Computed values

MoSi2 (I4/mmm, #139) was studied in PBEsol on rescaled r2SCAN geometries (remark: not checked against measurements), where its bulk ballistic conductance per area at 300 K (along [110]) equals 0.122 ×10¹⁵ S/m². Within r2SCAN with HSE06 band edges, an Y(Al) center in ordered In0.125Al0.875N (Cm, #8) (an ordered alloy, on the 2a site with 4 N neighbours at a mean 1.91 Å) (remark: a further charge may be stable) is found to have a highest stable charge of 1 e and a lowest stable charge of 0.00 e. Pd vacancy in PdAl (P213) was studied in PBEsol + dilute-defect thermodynamics (remark: not checked against measurements), where its effective formation energy at low temperature (stoichiometric crystal) equals 1.65 eV. An O atom (bonded to 4 Hf at 2.12 to 2.33 Å; 2.5 Å from the defect's centre; 4.3 Å into the monoclinic HfO2(010) from the electrode's outer plane) at an O vacancy (2.0 Å into the monoclinic HfO2(010) from the electrode's outer plane) in a stack of stack of HfO2 (monoclinic, (010) orientation) between TiN(001) electrodes with its oxygen content raised by 3.7 atoms/nm² was studied in PBEsol ΔSCF on r2SCAN geometries (remark: atoms' shifts narrowly missed their lab check; one small model of the interface; a lower structure may be missing; the oxide's binding energies are probably too high), where its core-level O 1s binding energy (from the Fermi level, calibrated to one measured line) equals 531.10 eV. An In atom (with a share of the trapped electrons; neighbours O at 2.05, 2.10, 2.15 and 2.22 Å; nearest metal In at 2.81 Å; 5.82 Å from the defect) at an O vacancy holding one H (charge -1; as H on metal; the missing O was bonded to 2 Ga and 1 Zn; nearest metals Ga at 1.8 Å, Zn at 2.0 Å, Ga at 2.8 Å, Zn at 3.1 Å and Zn at 3.6 Å) in InGaZnO4 in a low-density amorphous state at 5.24 g/cm³ was studied in LAK on r2SCAN geometries (remark: such values missed their lab check, which had only other elements; a learned potential made the glass; it may ionize in a larger cell; metals trap two of the electrons, and in HSE06 such forms are almost never as stable as charge +1; the sign means little, as η is near 1), where its quadrupole coupling C_Q of ¹¹⁵In equals -188 MHz and its field-gradient asymmetry η equals 0.94. the gas-phase ligand exchange Cu(Me-amd) + Al(CH3)3 → Cu(CH3) + Al(Me-amd)(CH3)2 (Me-amd: N,N'-dimethylacetamidinate) was studied in ωB97M-V//ωB97X-D3(BJ) (remark: not checked against measurements), where its transition-state enthalpy at 298 K (relative to the separated reactants, singlet path, step 2 of 2) equals -202.0 kJ/mol. Within ωB97M-V/SMD//B3LYP-D4 with no outer waters, the formation of [Fe(CH4N2O)(H2O)5]³⁺ from [Fe(H2O)6]³⁺ and CH4N2O in water with loss of H2O (ligand, in any protonation state: urea) (remark: this method missed its lab check; the method's mean absolute error on like measurements is 8.1 log units) is found to have a log10 of the binding constant at 25 °C of 4.4 and a standard Gibbs energy of reaction at 25 °C of -25.0 kJ/mol. An O atom (neighbours Zn at 1.91 Å (which has 4 O), Zn at 2.00 Å (4 O), Zn at 2.01 Å (4 O), Zn at 2.05 Å (4 O)) in amorphous oxide of In and Zn in the atomic ratio 1:5 (defect-free, quenched sample 2) was studied in LAK ΔSCF on r2SCAN geometries (remark: not checked against measurements; a learned potential made the glass), where its core-level O 1s binding-energy shift (relative to its element's mean in the defect-free film) equals -0.23 eV. Within optB88-vdW//r2SCAN+rVV10, the reaction Mo(CO)6 → Mo(CO)5* + CO* at a full inhibitor layer of acetylacetone (enol) (bound by Hacac → C5H7O2* + ½ H2; 3.3 per nm²) on bare Mo(110) surface (1.54 nm² cell) (remark: not checked against measurements; from a constrained structure, not a true saddle) is found to have a transition-state energy (relative to the separated reactants) of 0.79 eV, an activation barrier (from the adsorbed state) of 1.36 eV and a shift of the transition-state energy by the inhibitor (inhibited less uninhibited surface, each at its best site) of 5.10 eV. Within scalar-relativistic ωB97M-V, the Fe + Y system (two neutral atoms in free space) (lowest electronic state found, relative to the separate atoms) (remark: not checked against measurements) is found to have an interaction energy (0.6 Å apart) of 926.6 eV, an interaction energy (0.7 Å apart) of 530.3 eV, an interaction energy (0.8 Å apart) of 295.4 eV, an interaction energy (0.9 Å apart) of 168.9 eV, an interaction energy (1 Å apart) of 99.05 eV and an interaction energy (1.1 Å apart) of 58.79 eV. Within r2SCAN on r2SCAN+rVV10 geometries, a Hf atom (bonded to 3 N and 5 C) of intact adsorbed HfCp(NMe2)3 on bare NiAl(110) (coverage 1.08 per nm²) is found to have a Bader charge of Hf (ground state) of 2.26 e. Within ωB97X-D3(BJ), gaseous InF(NH2) (name: amidofluoroindium) is found to have a zero-point energy of 0.708 eV, a lowest harmonic wavenumber of 123 cm-1 and a highest harmonic wavenumber of 3627 cm-1. An unsupported 0.61-nm-thick nanosheet with (100) faces, made of Al3Sc (Pm-3m, #221) (3 atomic layers, both faces Al-terminated, with 6 O atoms/nm² adsorbed in an ordered layer on the top face) was studied in PBEsol on rescaled r2SCAN geometries, where its density of states at the Fermi level (per atom of the conductor) equals 0.443 states/(eV atom). Within r²SCAN, migration of H atoms through the bulk ruthenium lattice (remark: this method missed its lab check) is found to have an energy of the substitutional H above the most stable state of H there of 2.39 eV and an energy of the interstitial H above the most stable state of H there of 0.00 eV. The band of the bend of OH bonded to Si (mixed with the Si-O stretch of OH bonded to Si; the 3rd highest in wavenumber of 3 such; 2 modes per cell) at the reacting site before the step O-H* + SiH3(NiPr2) → O-SiH3* + HNiPr2 on a-SiO2 (4.1 OH/nm²) (1.5 nm² cell) was studied in r2SCAN+rVV10 (remark: such values missed their lab check in r2SCAN+rVV10; one small patch, and a learned potential made the glass; less sure, as it couples to atoms that were held), where its harmonic wavenumber of the band's lowest mode equals 847 cm-1, its harmonic wavenumber of the band's highest mode equals 875 cm-1, its harmonic wavenumber (as seen by a field normal to the surface) equals 854 cm-1 and its harmonic wavenumber (as seen by a field parallel to the surface) equals 861 cm-1. Within LAK + defect scattering theory, a N(i) center in NbSi2 (P6_222, #180) (remark: not checked against measurements) is found to have a residual resistivity in the dilute limit (averaged over directions) of 49.5 μΩ cm per at.%.